Simulation summary

At the rev-vdW-DF2 level, the surface step Ni(acac)2* + O* → Ni(acac)* + CH₃C(O)₂CHC(CH₃)O* on the nickel (111) surface (acac: acetylacetonate) shows a dTS(Ni-C), breaking bond of 3.57 Å, a C-O bond length in the transition state (forming bond) of 1.70 Å, a magnitude of the imaginary vibrational wavenumber at the saddle point, slab kept rigid of 355 cm⁻¹, a q_Bader(ads) at the TS of -1.71 e and a ZPE correction to Ea,fwd of -0.01 eV.